Simulation summary

Compound; Space group; System; Functional; Result
orthorhombic In₃AgAu₁₂; Amm2; neutral antisite Au on the In sublattice (site 2 of 2), 32-atom cell; DFT-PBEsol; density of states within about 0.4 eV of the Fermi energy 0.301 states/eV per atom
TeSe2; -; sheet; DFT-r2SCAN; "calculated max. energy gap near E_F 0.646 eV; calculated ε(lowest unoccupied) − ε(highest occupied) 0.646 eV"
(101) tetragonal Zn₃AuIr₂ surface; P4/mmm; 11.6 Å film; DFT-r2SCAN; "average distance from each atom to its closest neighbor 2.554 Å; film thickness (nucleus to nucleus) 10.21 Å; minimum interatomic distance 2.497 Å"
triclinic ZnCd₅Se₆; P1; Cd-site In (site 1 of 5), 1 in 10; vdW-DF2; "calculated max. energy gap near E_F 0.363 eV; calculated ε(lowest unoccupied) − ε(highest occupied) 0.000 eV"
(110) monoclinic VNiO₄ surface; C2/c; 4.5 Å film; DFT-r2SCAN; maximum spin magnetic moment on a single atom 0.865 Bohr magnetons
monoclinic AgAu₂Te₄; C2/c; -; DFT-PBEsol; density of states within about 0.4 eV of the Fermi energy 0.407 states/eV per atom
tetragonal NbN (niobium nitride); I4₁md; (110) surface plane, 6.1 Å film; LAK; electron affinity χ 2.66 eV
cubic Pt₃Mg; Pm-3m; -; DFT-r2SCAN; "density of states within about 0.2 eV of the Fermi energy 0.853 states/eV per atom; Fermi velocity averaged over the Fermi surface 4.641 10⁵ m/s"